Relaxed structures from a DFT study of HCOOH adsorbed on Si0.5Ge0.5(100), with OH on each dimer's Si and H on its Ge, on alternate sides of the row

They can include metastable forms and reference structures, such as a clean host or a free molecule. Learned potentials proposed many of the starting structures, and made any amorphous part.

A slab (CGe28H26O6Si28), relaxed in r2SCAN+rVV10 with the first 32 atoms held:
89
Lattice="11.0667 0 0 0 11.0667 0 0 0 28" pbc="T T F"
H 3.598 0.842 5.015
H 9.121 0.841 5.006
H 4.704 1.916 5.021
H 10.257 1.954 5.036
H 0.807 3.582 5.037
H 6.372 3.599 5.017
H 1.93 4.685 5.029
H 7.483 4.721 5.046
H 9.133 6.326 5.044
H 3.584 6.371 5
H 4.724 7.489 5.036
H 10.237 7.505 5.044
H 0.831 9.102 5.049
H 6.342 9.119 5.042
H 1.928 10.234 5.017
H 7.467 10.225 5.018
Ge 2.767 0 5.959
Ge 8.3 0 5.959
Si 0 2.767 5.959
Ge 5.533 2.767 5.959
Ge 2.767 5.533 5.959
Si 8.3 5.533 5.959
Si 0 8.3 5.959
Si 5.533 8.3 5.959
Si 1.383 1.383 7.343
Ge 6.917 1.383 7.343
Si 4.15 4.15 7.343
Ge 9.683 4.15 7.343
Si 1.383 6.917 7.343
Si 6.917 6.917 7.343
Ge 4.15 9.683 7.343
Ge 9.683 9.683 7.343
Si 2.724 2.809 8.675
Si 0.052 5.515 8.703
Ge 5.535 5.529 8.721
Ge 2.753 8.274 8.743
Si 8.258 8.304 8.686
Si 5.546 11.054 8.717
Ge 0.002 0.04 8.759
Ge 8.332 2.737 8.787
Ge 4.117 1.395 9.995
Ge 9.669 6.908 9.984
Si 1.373 4.133 10.134
Si 6.932 4.158 10.063
Si 1.398 9.697 10.061
Si 9.721 1.394 10.223
Ge 4.16 6.91 10.219
Ge 6.904 9.668 10.161
Si 8.292 5.537 11.346
Ge 5.524 2.793 11.392
Ge 11.056 8.322 11.378
Si 2.773 11.053 11.36
Si 0.043 2.764 11.565
Ge 2.725 5.497 11.63
Si 5.534 8.303 11.623
Ge 8.342 11.056 11.623
Si 1.454 1.289 12.813
Ge 9.658 4.241 12.838
Si 6.99 6.842 12.812
Si 4.082 9.755 12.835
Ge 6.83 1.419 12.924
Si 9.764 9.609 12.917
Ge 4.2 4.088 13.001
Ge 1.281 6.977 12.951
Si 5.01 0.419 14.114
Ge 7.803 3.305 14.122
Si 6.099 5.066 14.089
Ge 8.784 7.773 14.113
Ge 2.252 8.886 14.121
Si 0.484 10.607 14.078
Ge 3.263 2.148 14.154
Si 10.514 6.044 14.17
H 8.332 8.134 15.54
H 2.827 2.455 15.599
H 8.179 2.995 15.584
H 2.657 8.568 15.571
O 5.388 10.924 15.629
O 0.002 11.055 15.602
O 5.814 5.54 15.693
O 10.826 5.637 15.727
H 0.708 5.422 15.89
H 0.602 0.561 16.089
O 2.389 5.378 16.056
H 6.601 5.9 16.12
H 5.965 0.41 16.163
H 4.567 6.009 16.649
C 2.709 6.068 17.008
O 3.936 6.388 17.326
H 1.98 6.496 17.709

A slab (CGe28H26O6Si28), relaxed in r2SCAN+rVV10 with the first 32 atoms held:
89
Lattice="11.0667 0 0 0 11.0667 0 0 0 28" pbc="T T F"
H 3.598 0.842 5.015
H 9.121 0.841 5.006
H 4.704 1.916 5.021
H 10.257 1.954 5.036
H 0.807 3.582 5.037
H 6.372 3.599 5.017
H 1.93 4.685 5.029
H 7.483 4.721 5.046
H 9.133 6.326 5.044
H 3.584 6.371 5
H 4.724 7.489 5.036
H 10.237 7.505 5.044
H 0.831 9.102 5.049
H 6.342 9.119 5.042
H 1.928 10.234 5.017
H 7.467 10.225 5.018
Ge 2.767 0 5.959
Ge 8.3 0 5.959
Si 0 2.767 5.959
Ge 5.533 2.767 5.959
Ge 2.767 5.533 5.959
Si 8.3 5.533 5.959
Si 0 8.3 5.959
Si 5.533 8.3 5.959
Si 1.383 1.383 7.343
Ge 6.917 1.383 7.343
Si 4.15 4.15 7.343
Ge 9.683 4.15 7.343
Si 1.383 6.917 7.343
Si 6.917 6.917 7.343
Ge 4.15 9.683 7.343
Ge 9.683 9.683 7.343
Si 2.724 2.808 8.672
Si 0.046 5.521 8.704
Ge 5.539 5.529 8.72
Ge 2.754 8.274 8.743
Si 8.257 8.306 8.689
Si 5.551 11.05 8.714
Ge 0 0.041 8.761
Ge 8.332 2.736 8.787
Ge 4.123 1.392 9.983
Ge 9.662 6.909 9.995
Si 1.365 4.132 10.126
Si 6.935 4.157 10.064
Si 1.395 9.696 10.061
Si 9.712 1.389 10.226
Ge 4.169 6.915 10.215
Ge 6.909 9.672 10.169
Si 2.784 11.048 11.345
Ge 5.536 2.774 11.381
Si 8.285 5.535 11.36
Ge 11.043 8.337 11.389
Ge 8.332 -0.001 11.649
Si 0.03 2.766 11.559
Ge 2.732 5.49 11.604
Si 5.542 8.306 11.63
Si 1.464 1.298 12.779
Si 6.983 6.834 12.831
Si 4.098 9.772 12.834
Ge 9.631 4.215 12.853
Ge 1.293 6.974 12.922
Ge 6.82 1.43 12.953
Ge 4.211 4.081 12.956
Si 9.755 9.62 12.954
Si 0.533 10.603 14.036
Ge 3.25 2.164 14.134
Si 6.047 5.084 14.122
Si 10.544 6.009 14.13
Ge 8.806 7.745 14.116
Ge 2.276 8.87 14.102
Si 4.994 0.441 14.151
Ge 7.767 3.322 14.165
O 0.189 0.059 15.61
H 2.778 2.498 15.565
H 8.182 2.994 15.608
O 5.563 5.539 15.642
H 8.37 8.052 15.563
H 2.646 8.555 15.562
O 5.344 0.015 15.693
O 10.895 5.473 15.66
H 0.746 0.78 15.924
H 6.308 11.052 15.897
H 6.183 6.072 16.148
O 7.982 10.972 16.099
H 0.375 6.045 16.205
H 10.211 10.545 16.705
C 8.361 10.404 17.105
O 9.611 10.175 17.419
H 7.674 10.018 17.87

A slab (CGe28H26O6Si28), relaxed in r2SCAN+rVV10 with the first 32 atoms held:
89
Lattice="11.0667 0 0 0 11.0667 0 0 0 28" pbc="T T F"
H 3.598 0.842 5.015
H 9.121 0.841 5.006
H 4.704 1.916 5.021
H 10.257 1.954 5.036
H 0.807 3.582 5.037
H 6.372 3.599 5.017
H 1.93 4.685 5.029
H 7.483 4.721 5.046
H 9.133 6.326 5.044
H 3.584 6.371 5
H 4.724 7.489 5.036
H 10.237 7.505 5.044
H 0.831 9.102 5.049
H 6.342 9.119 5.042
H 1.928 10.234 5.017
H 7.467 10.225 5.018
Ge 2.767 0 5.959
Ge 8.3 0 5.959
Si 0 2.767 5.959
Ge 5.533 2.767 5.959
Ge 2.767 5.533 5.959
Si 8.3 5.533 5.959
Si 0 8.3 5.959
Si 5.533 8.3 5.959
Si 1.383 1.383 7.343
Ge 6.917 1.383 7.343
Si 4.15 4.15 7.343
Ge 9.683 4.15 7.343
Si 1.383 6.917 7.343
Si 6.917 6.917 7.343
Ge 4.15 9.683 7.343
Ge 9.683 9.683 7.343
Si 2.721 2.807 8.675
Si 0.046 5.514 8.703
Ge 5.541 5.528 8.72
Ge 2.754 8.277 8.741
Si 8.256 8.303 8.688
Si 5.545 11.052 8.715
Ge 0.001 0.045 8.76
Ge 8.335 2.738 8.787
Ge 4.112 1.387 9.991
Ge 9.661 6.901 9.991
Si 1.358 4.123 10.133
Si 6.942 4.16 10.066
Si 1.399 9.702 10.058
Si 9.721 1.399 10.228
Ge 4.165 6.913 10.21
Ge 6.907 9.674 10.163
Ge 5.532 2.779 11.371
Si 8.291 5.533 11.373
Ge 11.045 8.335 11.363
Si 2.766 11.058 11.37
Si 0.035 2.762 11.591
Ge 2.725 5.487 11.596
Si 5.539 8.305 11.62
Ge 8.347 11.063 11.629
Si 1.44 1.279 12.841
Si 6.982 6.847 12.827
Si 4.085 9.752 12.831
Ge 6.837 1.436 12.927
Ge 4.211 4.088 12.948
Ge 9.636 4.223 12.889
Ge 1.291 6.981 12.902
Si 9.779 9.624 12.92
Si 5.024 0.416 14.103
Ge 3.284 2.151 14.112
Si 6.034 5.105 14.112
Si 10.533 6.062 14.127
Ge 8.791 7.788 14.101
Ge 2.268 8.858 14.113
Si 0.515 10.575 14.12
Ge 7.744 3.339 14.166
H 8.37 8.135 15.542
H 2.915 2.464 15.586
H 8.101 2.996 15.621
O 5.56 5.556 15.638
H 2.669 8.492 15.553
O 5.397 10.935 15.624
O 10.918 5.622 15.687
O 0.207 10.937 15.691
H 0.014 0.804 15.887
H 6.058 6.269 16.047
H 0.512 6.167 16.125
H 5.958 0.436 16.16
O 10.741 2.494 16.186
H 1.846 3.104 16.772
C 11.064 3.283 17.042
O 1.244 3.579 17.38
H 10.351 3.841 17.658
